Calculated properties

r²SCAN+rVV10 run on non-polar orthorhombic HfO₂ (space group Pbcn) co-doped with 6.25 cat.% Si and 6.25 cat.% Ti, fully relaxed Hf₂₈Si₂Ti₂O₆₄ supercell, one special quasi-random structure finished: average Bader charge of Si = 3.31 e, average Bader charge of Hf = 2.73 e, average Bader charge of Ti = 2.38 e, average Bader charge of O = -1.38 e